DFT results

[PBE+D4] rhombohedral AlGaIn₂O₆ in #146, substitutional Zn impurity at the Ga site (Zn_Ga), 1 in every 4 substituted: calculated largest eigenvalue gap in the neighborhood of the Fermi level = 1.976 eV, calculated gap between the highest occupied and lowest unoccupied levels = 0.000 eV
[TPSS] ordered Sb₂S₀.₅Se₂.₅, neutral missing Se atom (V_Se) (site 2 of 3) in a sheet, 20-site supercell (remark: doubtful): calculated largest eigenvalue gap in the neighborhood of the Fermi level = 0.339 eV
[r2SCAN] β-N₄Si₃: calculated largest eigenvalue gap in the neighborhood of the Fermi level = 4.895 eV, calculated gap between the highest occupied and lowest unoccupied levels = 4.895 eV; vs expt.: N4Si3 (amorphous): band gap 5.0 eV (298 K)
[PBEsol] SSb₄Se₂Te₃, substitutional Bi impurity at the Se site (Bi_Se) (6-fold site) in a sheet, 1 in every 4 substituted (remark: doubtful): calculated largest eigenvalue gap in the neighborhood of the Fermi level = 0.421 eV
[HSE06@PBE] triclinic AlGa₂InO₆ in #1: calculated largest eigenvalue gap in the neighborhood of the Fermi level = 3.688 eV, calculated gap between the highest occupied and lowest unoccupied levels = 3.688 eV
[r2SCAN] rhombohedral In₂N₄ScY in #166: calculated largest eigenvalue gap in the neighborhood of the Fermi level = 2.222 eV, calculated gap between the highest occupied and lowest unoccupied levels = 2.222 eV
[PBE] Sb2SeTe2, Bi substituting for Se in a sheet, under +1.2% of biaxial strain in its plane, 1 in 7: calculated largest eigenvalue gap in the neighborhood of the Fermi level = 0.305 eV, calculated gap between the highest occupied and lowest unoccupied levels = 0.000 eV
[HSE06@PBE] beta-GaS in #194: calculated largest eigenvalue gap in the neighborhood of the Fermi level = 2.244 eV, calculated gap between the highest occupied and lowest unoccupied levels = 2.244 eV; vs expt.: band gap 2.59 eV (hexagonal, indirect)